Simulation summary

formula; case; method; remark; result
amorphous In-Ga-Zn-O (In:Ga:Zn = 4:1:1); O atom (bonded to 1 In, 1 Ga and 1 Zn at 1.82 to 2.10 Å), melt-quench model no. 7, without defects; LAK on r²SCAN geometries; "such values missed their lab check; a learned potential made the glass"; ¹⁷O quadrupole coupling C_Q (eQV_zz/h) 5.13 MHz
non-crystalline Ga-Zn oxide of metal composition Ga:Zn = 5:1; "O atom (bonded to 2 Ga and 1 Zn; 2.68 Å from the defect) at an O vacancy holding one H (charge +1; as H on metal; the missing O was bonded to 2 Ga and 1 Zn; nearest metals Ga at 1.7 Å, Zn at 2.0 Å, Ga at 2.5 Å, Ga at 2.8 Å and Ga at 3.2 Å)"; LAK on r²SCAN geometries; "such values missed their lab check; a learned potential made the glass"; ¹⁷O quadrupole coupling C_Q (eQV_zz/h) 5.37 MHz
non-crystalline Ga-Zn oxide of metal composition Ga:Zn = 2:1; O atom (bonded to 3 Ga at 1.88 to 1.93 Å), melt-quench model no. 5, without defects; r²SCAN with semicore states; "such values missed their lab check; a learned potential made the glass"; ¹⁷O quadrupole coupling C_Q (eQV_zz/h) 6.28 MHz
melt-quenched amorphous InGaZnO4 (quench rate 3 K/ps); "O atom (bonded to 3 In and 1 Zn; 3.86 Å from the defect) at interstitial H (charge +1; as a hydroxyl; nearest metals Ga at 2.4 Å, Zn at 2.5 Å, In at 2.6 Å, In at 3.1 Å and Zn at 3.1 Å)"; DFT-r2SCAN; "such values missed their lab check; a learned potential made the glass"; "¹⁷O quadrupole coupling C_Q (eQV_zz/h) 1.64 MHz; asymmetry parameter of the nuclear quadrupole interaction 0.77"
amorphous In-Ga-Zn-O (In:Ga:Zn = 1:4:1); O atom (bonded to 3 Ga and 1 Zn at 1.89 to 2.19 Å), melt-quench model no. 3, without defects; LAK on r²SCAN geometries; "such values missed their lab check; a learned potential made the glass"; ¹⁷O quadrupole coupling C_Q (eQV_zz/h) 2.50 MHz
amorphous In-Ga-Zn-O (In:Ga:Zn = 3:2:1); O atom (bonded to 1 In and 2 Ga at 1.84 to 2.15 Å), melt-quench model no. 8, without defects; r²SCAN with semicore states; "such values missed their lab check; a learned potential made the glass"; ¹⁷O quadrupole coupling C_Q (eQV_zz/h) 5.50 MHz
amorphous In-Ga-Zn-O (In:Ga:Zn = 2:1:3); "O atom (bonded to 1 Ga and 3 Zn; 2.79 Å from the defect) at interstitial H (charge -1; as H on metal; nearest metals Ga at 1.6 Å, In at 2.1 Å, In at 2.9 Å, Zn at 3.4 Å and Ga at 3.7 Å)"; DFT-r2SCAN; "such values missed their lab check; a learned potential made the glass; usually not the lowest form at this charge; includes a lasting rearrangement of the glass"; "¹⁷O quadrupole coupling C_Q (eQV_zz/h) -2.54 MHz; asymmetry parameter of the nuclear quadrupole interaction 0.73"
amorphous In-Ga oxide (In:Ga = 1:2); "O atom (bonded to 2 In and 1 Ga; 3.20 Å from the defect) at interstitial H (charge +1; as a hydroxyl; nearest metals Ga at 2.5 Å, In at 2.9 Å, In at 2.9 Å, Ga at 3.0 Å and Ga at 3.2 Å)"; LAK on r²SCAN geometries; "such values missed their lab check; a learned potential made the glass; the structure isn't a minimum in HSE06"; ¹⁷O quadrupole coupling C_Q (eQV_zz/h) 5.25 MHz
amorphous In-Ga-Zn-O (In:Ga:Zn = 2:3:1); "O atom (neighbours Ga at 1.82 Å (which has 4 O), Ga at 1.86 Å (4 O), Ga at 2.03 Å (4 O); 2.49 Å from the defect) at an O vacancy holding two H (charge 0; as two H on metals; the missing O was bonded to 1 In, 2 Ga and 1 Zn; nearest metals Ga at 2.0 Å, Ga at 2.2 Å, In at 2.3 Å, Zn at 2.8 Å and Ga at 3.4 Å)"; LAK on r²SCAN geometries; "such values missed their lab check; a learned potential made the glass; the sign means little, as η is near 1"; "¹⁷O quadrupole coupling C_Q (eQV_zz/h) 5.32 MHz; asymmetry parameter of the nuclear quadrupole interaction 0.92"
non-crystalline In-Zn oxide of metal composition In:Zn = 1:2; O atom (bonded to 3 In and 1 Zn at 1.94 to 2.47 Å), melt-quench model no. 7, without defects; LAK on r²SCAN geometries; "such values missed their lab check; a learned potential made the glass"; ¹⁷O quadrupole coupling C_Q (eQV_zz/h) 2.64 MHz
non-crystalline In-Ga oxide of metal composition In:Ga = 2:1; O atom (bonded to 3 In at 2.12 to 2.18 Å), melt-quench model no. 8, without defects; LAK on r²SCAN geometries; "such values missed their lab check; a learned potential made the glass; the sign means little, as η is near 1"; ¹⁷O quadrupole coupling C_Q (eQV_zz/h) -4.56 MHz
amorphous In-Ga-Zn-O (In:Ga:Zn = 1:2:1); "O atom (bonded to 2 Ga and 1 Zn; to 1 In, 2 Ga and 1 Zn without the defect; 2.82 Å from the defect) at an O vacancy holding one H (charge +1; as H on metal; the missing O was bonded to 1 In and 2 Ga; nearest metals Ga at 1.8 Å, Ga at 2.2 Å, In at 3.3 Å, In at 3.4 Å and Ga at 3.5 Å)"; HSE06 on r²SCAN geometries; "such values missed their lab check; a learned potential made the glass"; ¹⁷O quadrupole coupling C_Q (eQV_zz/h) 3.67 MHz
amorphous In-Ga-Zn-O (In:Ga:Zn = 1:3:6); "O atom (bonded to 2 Ga and 1 Zn; 3.38 Å from the defect) at an O vacancy with one H 3.7 Å away (charge -1; as H on metal; the missing O was bonded to 1 Ga and 3 Zn; the metals nearest to the vacant site are Ga at 1.3 Å, Ga at 1.7 Å, Zn at 2.3 Å, Zn at 3.3 Å and Zn at 3.4 Å)"; DFT-r2SCAN; "such values missed their lab check; a learned potential made the glass; metals trap two of the electrons, and in HSE06 such forms are almost never as stable as charge +1"; "¹⁷O quadrupole coupling C_Q (eQV_zz/h) 4.83 MHz; asymmetry parameter of the nuclear quadrupole interaction 0.39"
amorphous Ga2O3; "O atom (neighbours Ga at 1.90 Å (which has 4 O), Ga at 1.93 Å (4 O), Ga at 1.96 Å (5 O); 2.3 Å from the defect) at an O vacancy holding one H (charge +1; as H on metal; the missing O was bonded to 3 Ga; nearest metals Ga at 1.9 Å, Ga at 1.9 Å, Ga at 2.2 Å, Ga at 3.2 Å and Ga at 3.4 Å)"; LAK on r²SCAN geometries; "such values missed their lab check; a learned potential made the glass"; "¹⁷O quadrupole coupling C_Q (eQV_zz/h) 4.86 MHz; asymmetry parameter of the nuclear quadrupole interaction 0.28"
amorphous In-Ga-Zn-O (In:Ga:Zn = 3:1:1); O atom (bonded to 2 In and 1 Ga at 1.86 to 2.19 Å), melt-quench model no. 8, without defects; LAK on r²SCAN geometries; "such values missed their lab check; a learned potential made the glass"; ¹⁷O quadrupole coupling C_Q (eQV_zz/h) 4.83 MHz
amorphous In-Ga oxide (In:Ga = 1:5); "O atom (bonded to 1 In and 2 Ga; 3.85 Å from the defect) at an O vacancy (charge +2; the missing O was bonded to 1 In and 2 Ga; nearest metals Ga at 2.1 Å, Ga at 2.4 Å, In at 2.5 Å, Ga at 3.6 Å and Ga at 3.6 Å)"; LAK on r²SCAN geometries; "such values missed their lab check; a learned potential made the glass; includes a lasting rearrangement of the glass"; ¹⁷O quadrupole coupling C_Q (eQV_zz/h) 4.36 MHz